MS0 gives a neutral indium-on-aluminum antisite defect in InAlPSb (space group P21/m, monoclinic) (32-atom cell, from the pure elements) (remark: doubtful: it includes the strain energy of another functional's geometry) a formation enthalpy of 0.99 eV.